Simulation summary

Q: What does rVV10 give for Au4H4SeS3 in Cm (-2.4% biaxial strain in the (100) plane)?
A: The lowest optical phonon at the zone centre (negative if imaginary) is 34.70 cm⁻¹.

Task: estimate the PBEsol result for CdHg3SSe2Te in Cm, no. 8.
Answer: lowest optical phonon at the zone centre (negative if imaginary) 13.01 cm⁻¹

Q: What does PBEsol give for In3LaSc2 in P4/mmm, no. 123?
A: The lowest optical phonon at the zone centre (negative if imaginary) is 72.20 cm⁻¹.

Q: What does PET-OMAD-S (machine-learned potential) give for C7GeSi6 in R3m, no. 160?
A: The lowest optical phonon at the zone centre (negative if imaginary) is 101.7 cm⁻¹, the mean lattice thermal conductivity at 300 K is 214.6 W/(m K), the lattice thermal conductivity across the c axis at 300 K is 265.5 W/(m K), the lattice thermal conductivity along the c axis at 300 K is 112.8 W/(m K) and the mean lattice thermal conductivity at 300 K with a single isotope of each element is 274.6 W/(m K).

Q: What does PET-MAD-S 1.6 (machine-learned potential) give for CdMg4S5 in R3m, no. 160?
A: The lowest optical phonon at the zone centre (negative if imaginary) is 39.92 cm⁻¹, the mean lattice thermal conductivity at 300 K is 14.12 W/(m K), the lattice thermal conductivity across the c axis at 300 K is 18.76 W/(m K) and the mean lattice thermal conductivity at 300 K with a single isotope of each element is 14.81 W/(m K).

Q: What does HSE12 give for AgGa7 in Fm-3m, no. 225?
A: The lowest optical phonon at the zone centre (negative if imaginary) is 24.73 cm⁻¹.

Q: What does HSE06 give for Al2BaZn2 in I4/mmm, no. 139?
A: The lowest optical phonon at the zone centre (negative if imaginary) is 97.34 cm⁻¹.

Q: What does r2SCAN give for Cd3LiNaO4 in Cm, no. 8?
A: The lowest optical phonon at the zone centre (negative if imaginary) is 60.69 cm⁻¹.